We ran HSE06 hybrid DFT on PbMn2O6 (P-31m) (remark: not the ground state) and found that its total magnetic moment per atom is 0.67 μB/atom.

When monoclinic Cd2Zn2SeS3 (No. 5) is calculated with HSE06 hybrid DFT, the cell volume per atom is 23.3 Å^3/atom.

We ran GGA-PBEsol on monoclinic Cs3RbPd2Te4 (No. 5) and found that its directional harmonic mean hole mass ⟨1/mh*⟩⁻¹ is 0.625 m_e, its highest Γ-point phonon frequency of the simulation cell is 200.7 cm⁻¹ and its E_mix (ref. Cs2PdTe2 and Rb2PdTe2, both Immm) is 2.197 meV per atom.

When trigonal Sc2HfN3 (No. 164) is calculated with HISS, the computed electronic band gap is 0.00 eV.